GaN, tin replacing gallium neighboring iron replacing gallium, net spin 5 μB at charge +1 and 4 μB at charge 0, in a metastable form at charge 0; HISS; configuration coordinate displacement ΔQ for the +1/0 transition: 0.95 amu^½ Å; maximum displacement of any atom between the q = +1 and q = 0 geometries: 0.09 Å
the aqueous equilibrium [MoO2(C6H4O2)(OH)(H2O)]⁻ + C6H6O2 ⇌ [MoO2(C6H4O2)(C6H5O2)(H2O)]⁻ + H2O, ligand, in any protonation state: catecholate; ωB97M-V/C-PCM//B3LYP-D4 with no outer waters (remark: not checked against measurements, and ωB97M-V/SMD's mean absolute error on binding constants is 9.3 log units); base-10 logarithm of the equilibrium constant at 25 °C: 0.1
amorphous InGaO_x (In/Ga = 1/1), O atom (bonded to 3 In and 1 Ga; to 3 In without the defect; 2.28 Å from the defect) at interstitial H (charge -1; as a hydroxyl; nearest metals In at 2.5 Å, In at 2.5 Å, In at 2.6 Å, In at 2.8 Å and Ga at 3.0 Å); r2SCAN meta-GGA (remark: not checked against measurements; a learned potential made the glass; metals trap two of the electrons, and in HSE06 such forms are almost never as stable as charge +1; includes a lasting rearrangement of the glass; without the cell's charged background, about 0.2 eV higher per unit of positive charge; with the core hole its sign may differ); initial-state contribution to the O 1s binding energy shift from the average over O atoms in the defect-free film: -0.30 eV; initial-state O 1s core-level shift (CLS) from the same atom's binding energy in the pristine structure: -0.10 eV
H-terminated Si(001)-(2×1) under −1.5% in-plane strain, neutral Bi atom on Si's site, 2.29 nm² cell; RPBE//r²SCAN+rVV10 (remark: r2SCAN+rVV10 missed its lab check; the dopant has lost some of that site's bonds); E$_{seg}$(9→1), top layer, negative = favourable: -0.24 eV
the aqueous cleavage of the Ge-Si bond of Ge(OH)3-SiH3 (a cluster model of SiGe) by OH⁻ with N(CH3)4⁺, 3 further explicit waters, etchant at 1 mol/L, its parts already together, associative path; PBE0-D3(BJ)/SMD//B3LYP-D4 (remark: this method missed its lab check); product-complex free energy at 25 °C, referenced to the free reactants: -19.2 kJ/mol
M-phase (P21/c) Hf$_{0.5}$Zr$_{0.5}$O$_2$ (001) film with 6 layers of metal ions and vacuum on both sides, Hf and Zr in alternate planes, 2×1 cell, bare, doped with 1 N for O and 1 F for O per 53 Å² cell, dopants in the middle layers; LDA on r²SCAN+rVV10 geometries (remark: not checked against measurements; its sign can depend on which middle layer the dopants took); vacuum-level offset relative to its undoped value (high-E$_{vac}$ face minus low-E$_{vac}$ face, labelled prior to doping): 0.38 eV
fluorinated monoclinic HfO2(-111), with 18.3 F per nm², one impact of a neutral 50 eV Ar atom, incident along the normal, aimed at a point 0.1 Å from the middle of the widest gap between the top atoms, on a line that passes 1.73 Å from F 1.0 Å above the top and 1.85 Å from F 0.3 Å above the top, slab at 0 K; r2SCAN meta-GGA (remark: not checked against measurements; one trajectory, not a mean); reaction energy for initial slab + free projectile → relaxed slab + outgoing species at rest: 2.10 eV
As$_2$Se$_3$ (amorphous), reaction As-As + HF → As-F + H-As of one molecule with one As-As bond, at one 2.52 Å bond picked as typical, with the attacked As bonded to 2 Se and 1 As, and the leaving As to 2 Se and 1 As at angles of 93° and 106° to the bond; PBE0-D3(BJ) on r²SCAN+rVV10 geometries (remark: a learned potential made the glass); calculated Γ-point band gap of the cell before the molecule is introduced: 2.58 eV; calculated reactant-state energy gap of the cell at the Gamma point (molecule alongside): 2.51 eV; calculated Γ-point band gap of the product supercell: 2.49 eV